crystal, symmetry, system, theory, remark, result
rutile tin dioxide, "P4₂/mnm, No. 136", "point defect Cu_{Sn}, q = -1, 2 unpaired spins", r2SCAN meta-GGA, -, Cu–O distance to the 2 nearest O neighbors 2.02 Å; spring constant along the Cu–O axis for each of the 2 nearest O atoms 2.6 eV/Å²; distance from Cu to each of its 3rd to 6th closest O neighbors 2.03 Å; Cu–O stretching force constant for the 3rd to 6th nearest O atoms 2.9 eV/Å²
gas-phase abstraction TS for Ta(CH₃O)₅ + H → Ta(CH₃O)₄(HCHO) + H₂, -, doublet PES, ωB97X-D3(BJ), -, bond-breaking C···H distance 1.31 Å; Mayer bond order of the breaking C–H bond 0.55; H–H bond-forming distance 0.99 Å; MBO of the forming H–H bond 0.43
fcc silver, -, "Ga–vacancy pair moving on the Ag sublattice, path: the lowest for long-range travel", r2SCAN meta-GGA, the same calculation in PBEsol missed its lab check, "activation volume for migration (positive when the barrier increases with pressure) 2.5 Å³; lowest slope of migration energy vs. tensile biaxial strain in the (111) plane among hop orientations -22 meV/%; highest slope of migration energy vs. tensile biaxial strain in the (111) plane among hop orientations -3 meV/%; minimum strain derivative of the migration barrier over orientations, uniaxial stress along [100] (tensile strain positive) -43 meV/%; max. dE_m/dε over orientations (uniaxial stress ∥ [100], tensile ε > 0) 18 meV/%"
TS of the gas-phase protonolysis VOCl₃ + (CH₃)₃CNH₂ → VO((CH₃)₃CNH)Cl₂ + HCl, -, reaction path with spin multiplicity 1, ωB97X-D3(BJ), -, incipient H–Cl bond distance 1.50 Å; Mayer bond order of the forming H-Cl bond 0.61
β-Si₃N₄(0001) functionalized with NH₂ at 6.0/nm² and NH at 6.0/nm², -, "band of the C-H stretch of CH bonded to two C and Ru (the lower in wavenumber of 2 such; 2 modes per cell) at the reacting site after the step Ru(chd)(CO)3 → Ru(chd)(CO)2* + CO (chd = 1,3-cyclohexadiene), 1.5 nm² per periodic cell", DFT (PBEsol), not checked against measurements; the product may have lower forms, infrared band strength per cell for out-of-plane polarisation 0.3 km/mol
tungsten, "Im3̄m, No. 229", "random distribution of Pt on the W sublattice, c = 3.0/100 per lattice site", DFT (PBEsol), -, "rms displacement u_rms of atoms from their lattice sites 0.03 Å; maximum principal strain of any cell against the equal-volume ideal crystal, uncertainty up to 2 percentage points 0.1 %"
aqueous cleavage of the Ge-O bond of Ge(GeH3)3-OH (a cluster model of germanium) by HF2⁻, -, "3 extra explicit H2O, [etchant] = 1 M, associative pathway", LC-ωPBE-D3(BJ)/SMD//B3LYP-D4, this method missed its lab check; the change with temperature is unreliable, lg(k/s⁻¹) per bond from Eyring theory at 80 °C and c(etchant) = 1 mol/L 4.9
(001)-oriented polar orthorhombic ZrO₂ (space group Pca2_1) between short-circuited titanium-terminated TiN(111) electrodes, -, "8 cation planes thick, rock-salt TiN strained to fit the film, abrupt single-domain model, polarization counted from cubic fluorite, with 1/2 O removed and 1/2 F added for each outermost cation at its top interface, polarized away from the top interface", PBEsol on r²SCAN+rVV10 geometries, "the same calculation in HSE06 missed its lab check; a band edge is near the Fermi level in r2SCAN+rVV10, so carriers may spill into the film; electrons in the film probably pin an interface's barrier", electron barrier Φ_e at the interface with negative bound polarization charge 0.63 eV; electron barrier Φ_e at the interface with positive bound polarization charge 0.25 eV; hole barrier height for polarization directed away from the interface 3.24 eV; depth of the valence-band maximum below the electrode Fermi level (P toward the interface) 3.62 eV
a free-standing (101) film of 6 cation layers cut from anatase (I41/amd) TiO2, -, "2×1 cell, bare, doped with 1 Ba for Ti and 1 O vacancy per 39 Å² cell, dopants in the outermost cation layer", r²SCAN on r²SCAN+rVV10 geometries, the same calculation in r2SCAN+rVV10 missed its lab check, "Ba segregation energy relative to the film center, negative if favourable -1.640 eV per Ba"
rutile GeO2 (P42/mnm) with Ce on 2.08% of the Ge sites (7.5×10²⁰ cm⁻³), -, "periodic array of neutral dopants, at the undoped r2SCAN lattice, site symmetry mmm, no spin-orbit coupling", LAK on r²SCAN geometries, not checked against measurements, calculated undoped band-gap energy E_g0 2.869 eV
"antipolar orthorhombic (Pbca) HfO2 with Y on 12.5% of the cation sites and compensating vacancies on 3.12% of the O sites, with the dopants clustered on neighbouring sites", -, "Hf₂₈Y₄O₆₂ supercell, cell shape and volume relaxed to zero stress", r²SCAN+rVV10, not checked against measurements, calculated band gap (counting any defect levels) 4.54 eV
amorphous In-Ga-Zn oxide (In:Ga:Zn = 10:1:1), -, "O atom (bonded to 3 In at 2.11 to 2.17 Å), defect-free, quenched sample 7", LAK on r²SCAN geometries, "such values missed their lab check; a learned potential made the glass; the sign means little, as η is near 1", C_Q(¹⁷O) -1.85 MHz
BaF₂ bulk phase, Fm-3m, etch reaction BaF2(s) + H2(g) → BaHF(g) + HF(g), ωB97M-V//r²SCAN+rVV10, only r2SCAN+rVV10 has a lab check's verdict, ΔE_overall per atom removed 6.42 eV
OH on CN-precovered Ir(111) (6.8 CN/nm²), -, slab cell with a surface area of 1.03 nm², rev-vdW-DF2, "the layer rearranges into a higher form than its reference, and a lower one may exist; the search may have missed a lower arrangement of the layer", smallest bond length between O of the adsorbate and Ir of the surface 1.93 Å; intra-adsorbate O–H bond length 0.99 Å
the reaction COH* → OH* + C* on Al-terminated NiAl(100), -, -, r²SCAN+rVV10//rev-vdW-DF2, not checked against measurements, Δ_rE for separately adsorbed species -2.90 eV
interstitial B at the coincidence interface of tetragonal MoSi2(110) with N-terminated WC-type TaN(0001), -, "one solute atom per 0.71 nm², matched at 4:9 surface cells, rotated by 0.1°, TaN strained by 2.8% and 2.5%", RPBE, "the same calculation in r2SCAN missed its lab check; an idealized interface, with no sites tried inside the TaN; the fracture surfaces are metastable", "Rice-Wang change in work of separation per solute atom, solute on the TaN fracture surface (negative if embrittling) -0.36 eV"
amorphous In-Zn oxide (In:Zn = 5:1), -, "In atom (bonded to 6 O; 3.68 Å from the defect) at interstitial H (charge -1; as H on metal; nearest metals Zn at 1.7 Å, In at 2.0 Å, Zn at 2.5 Å, Zn at 3.2 Å and In at 3.3 Å)", HSE06 on r²SCAN geometries, "such values missed their lab check, which had only other elements; a learned potential made the glass; usually not the lowest form at this charge; the sign means little, as η is near 1", ¹¹⁵In quadrupole coupling C_Q (eQV_zz/h) 167 MHz
Ge(111) terminated with 1 ML H (one per top Ge atom) and carrying an extra 3.2 H/nm², -, 1.25 nm² slab cell, HSE06//r²SCAN+rVV10, "a rebuilt layer, which a real surface needn't reach; r2SCAN+rVV10 missed its lab check on level shifts", VBM of the upper half of the slab vs. vacuum -4.72 eV; E_LUMO − E_vac for the upper half of the slab -3.44 eV
gaseous Mg(NMe2)(OH), -, name: (dimethylamido)(hydroxo)magnesium, binary-encounter-Bethe (BEB) theory on G0W0 levels//ωB97X-D3(BJ), not checked against measurements, "σ_ion (total, electron impact, 8 eV) 0.0398 Å²; σ_ion (total, electron impact, 10 eV) 0.466 Å²; σ_ion (total, electron impact, 12 eV) 1.11 Å²; σ_ion (total, electron impact, 15 eV) 2.61 Å²; σ_ion (total, electron impact, 20 eV) 5.65 Å²; σ_ion (total, electron impact, 30 eV) 9.83 Å²"
gas-phase dissociative electron attachment e⁻ + W(CO)5(PMe3) → W(CO)5⁻ + PMe3, -, -, ωB97M-V//ωB97X-D3(BJ), not checked against measurements, 0 K thermochemical threshold energy 0.19 eV
bare InP(110) surface, -, "surface In atom (bonded to 3 P, and to O of the adsorbate; 0.5 Å below the adsorbate-free surface's top heavy atom; one of 2 alike) beside intact adsorbed MoO2Cl2, at a coverage of 0.68/nm²", r²SCAN on r²SCAN+rVV10 geometries, -, "ground-state Bader charge of In 1.00 e; net Bader charge of the core-ionized indium atom, core-hole charge included 1.17 e"
amorphous In-Ga-Zn oxide (In:Ga:Zn = 5:1:6), -, "O atom (neighbours Zn at 1.82 Å (which has 3 O), In at 2.09 Å (5 O), In at 2.10 Å (5 O)), defect-free, quenched sample 5, 1 eV broadening, energy scale calibrated to ZnO's measured peak", r²SCAN with a full core hole, such values missed their lab check; a learned potential made the glass, "oxygen K-edge XAS onset (0.25 Mb cross-section threshold) 531.50 eV; O K-edge XAS intensity-weighted average energy (IWAE, 528–548 eV) 538.70 eV; O K-edge NEXAFS peak position (1st of 3) 533.5 eV; position of the 2nd of 3 oxygen K-edge absorption peaks 537.7 eV; oxygen K-edge NEXAFS peak position (3rd peak out of 3) 544.4 eV"
(111) CaF₂, -, "ligand transfer F* + SiHCl(CH3)2 → Cl* + SiHF(CH3)2, which hands Cl to a top Ca atom (originally bonded to 7 F), 1.52 nm² slab cell", transition-state theory on HSE06-D3(BJ)//r²SCAN+rVV10, r2SCAN+rVV10 missed its lab check on barriers; a barrierless path may exist; a lower path may exist, "log10 of the pseudo-first-order rate constant in s⁻¹ per free site, from the gas at 1 Torr and 150 °C -1.0; log10 of the pseudo-first-order rate constant in s⁻¹ per free site, from the gas at 1 Torr and 250 °C -0.7; log10 of the pseudo-first-order rate constant in s⁻¹ per free site, from the gas at 1 Torr and 350 °C -0.5; log10 of the rate constant (s⁻¹) from the adsorbed state at 150 °C 4.7; log10 of the rate constant (s⁻¹) from the adsorbed state at 250 °C 6.0; log10 of the rate constant (s⁻¹) from the adsorbed state at 350 °C 6.9"
aqueous cleavage of the Si-O bond of Si(CH3)(OH)2-OSiH3 (a cluster model of a low-k organosilicate) by H2O2 (keeping its O-O bond), -, "3 extra explicit H2O, [etchant] = 1 M, associative pathway", B3LYP-D4/C-PCM, this method missed its lab check, G(top) − G(bottom) at 25 °C for the two points that set the ωB97M-V barrier 103.5 kJ mol⁻¹
monoclinic gallium oxide, -, "Oᵢ-Ge_{Ga} complex, charge 0, spin 1/2, on the Ga site with 4 O at a mean 1.84 Å, about C1 symmetry, nucleus: O with 1 Ge at 1.80 Å and 2 Ga at 1.92 to 1.94 Å, 2.47 Å from the atom with the most spin", r²SCAN on HSE06 geometries, this charge is never the stable one, ¹⁷O quadrupole coupling constant 6.28 MHz; spin-up minus spin-down electron count in the atom's Voronoi cell 0.028 electrons
ordered Mg₀.₂₅Zn₀.₇₅Se, "P4̄3m, No. 215", "point defect Sc_{Mg}, ordered phase of the alloy", r2SCAN meta-GGA, -, "net atomic charge of Sc from Bader analysis, defect charge state +1 1.80 e"
alpha-arsenic telluride, -, "point defect Co_{As}, 4i lattice site, nearest-neighbour shell of 6 Te atoms, mean separation 2.88 Å", HSE06 hybrid DFT, "spin-orbit coupling matters here, and is left out; less sure for a partly filled d or f shell; this method missed its lab check", (0/-) charge transition level above the VBM 0.17 eV; (0/-) charge transition level below the CBM 0.56 eV
pristine (100) facet of Cu, -, "ordered monolayer of the phosphonic acid C6H6F9O3P (R-PO(OH)2 → RPO3H* + ½ H2, R = 1H,1H,2H,2H-perfluorohexyl), 3.16 molecules/nm², 1 per cell", optB88-vdW on rev-vdW-DF2 geometries, not checked against measurements; noisy by about 0.05 eV, substrate work function before coating 4.87 eV
Ru(0001) fully covered with fcc-site H, -, "Al atom (bonded to C and 2 Cl, and to Ru of the surface) of intact adsorbed AlMeCl2, at a coverage of 0.99/nm²", PBEsol ΔSCF on r²SCAN+rVV10 geometries, not checked against measurements, "core-level Al 2p3/2 binding-energy shift (relative to Al bonded to C and 2 Cl in gaseous AlMeCl2, after adding the adsorbate-free surface's work function) -3.25 eV"
"bare θ-TaN(0001), ending in Ta", -, "ordered monolayer of the carboxylic acid C13H26O2 (R-COOH → RCOO* + ½ H2, R = dodecyl)", r²SCAN+rVV10 on rev-vdW-DF2 geometries, "not checked against measurements; the uncoated surface has a lower, rebuilt form; a small difference, which magnifies errors; at one density or more, a carboxylate has bent over, and binds through its carbon too", differential reaction energy per molecule from 3.84 to 4.48 molecules/nm² (negative = favorable) -3.5 eV; differential reaction energy per molecule from 4.48 to 5.38 molecules/nm² (negative = favorable) -1.7 eV
C, Fd-3m, "Al on C's site next to Ge on C's site, in its lowest form at each charge", HSE06 hybrid DFT, -, "lowest principal value of the force dipole tensor at defect charge q = +1, Fermi level at the top of the valence band (positive when it dilates the crystal) 20.2 eV; intermediate principal value of the elastic dipole tensor (positive = expansive) for charge state +1, Fermi level at the VBM 66.1 eV; P_1 in the +1 charge state for E_F = E_v (elastic dipole principal values ordered P_1 ≥ P_2 ≥ P_3, positive for dilatation of the crystal) 66.1 eV"
O vacancy near the interface in HfO₂/SiO₂/Si(110), -, "interface 1: SiO₂ on upper Si(110) face, distance into amorphous SiO₂: 0.2 Å, nearest neighbors of site: 2 Si", HSE06 hybrid DFT, one site in one model, "net spin magnetic moment in charge state +1 1 μ_B; d(Si–Si), shortest across the vacancy in the +1 charge state 3.80 Å; highest Hirshfeld atomic spin density, on Si, q = +1 0.54 μ_B"